Computed values

PBEsol gives Sr₃Nb₂S₇ in #12 a mean distance between the niobium site and the 5 closest atoms of 2.384 Å.